{"formula": "BCl3/GaN(10-10), clean surface", "case": "intact molecule, surface coverage 1.01 nm^-2", "xc": "r²SCAN+rVV10", "remark": "at best metastable, as a reacted form is lower in r2SCAN+rVV10", "shortest bond length between an Cl atom of the adsorbate and an Ga atom of the surface [Å]": 2.84, "largest B-Cl bond length change upon adsorption [Å]": -0.019}